First-principles data

HISS predicts that F_i in low-density a-InGaZnO4 (ρ = 4.75 g/cm³) (site where it relaxes to a fluoride ion in the -1 charge state, F coordinated to Zn (1.93 Å) and In (2.25 Å), Fermi level at the CBM, relative to ½F2) (remark: a learned potential made the glass; not checked against measurements; one site in one model) has an E_form, charge state -1 of -4.29 eV.

r2SCAN gives an O vacancy near the interface of Hf0.5Zr0.5O2/SiO2 on Si(001) (1.1 Å into the amorphous Hf0.5Zr0.5O2 from interface 2, the first interface of SiO2 with Hf0.5Zr0.5O2, at a site bonded to 1 Hf + 2 Zr, Fermi level at the VBM of Si, against O2 molecules) (remark: one site in one model; not converged with the cell's size; a lower structure may be missing; not checked against measurements) an E_form(q = +2) of 5.54 eV.

RPBE//rev-vdW-DF2 predicts that HCOO adsorbed on Ru(0001) precovered with 2.0 CH2CHCHCH2 per nm² (1.02 nm² cell) (remark: the same calculation in rev-vdW-DF2 missed its lab check on clean surfaces) has a ΔE_form with H2O, CH4 and H2 gases as the energy reference of 1.63 eV and a change in adsorption energy relative to the clean surface (positive = weaker binding) of 0.06 eV.

optB88-vdW//rev-vdW-DF2 predicts that CH3C(CH3)NC(CH2)NCH(CH2)CH2* on NiSi(010) (Ni/Si termination, cell with b < a < c) (remark: the same calculation in rev-vdW-DF2 missed its lab check) has a ΔE_form with CH4, NH3 and H2 gases as the energy reference of 6.10 eV.